Computed values

| Compound | Symmetry | System | experimental value | Theory | Result |
|---|---|---|---|---|---|
| rhombohedral Al₃Ti₈N₇ | R3̄m | v_Al× | - | r²SCAN | change in net spin moment caused by a single vacancy 0.00 Bohr magnetons |
| SbO2F | P21/c | - | - | HSE06 | theoretical E_gap 3.30 eV |
| Li7CaBi | P3m1 | - | - | r2SCAN+rVV10 | theoretical E_gap 0.00 eV |
| kesterite Ag₂ZnGeS₄ | - | - | Ag2ZnGeS4 (phase not stated): formation enthalpy -449.2 kJ/mol (298 K) | r²SCAN | heat of formation -0.49 eV atom⁻¹ |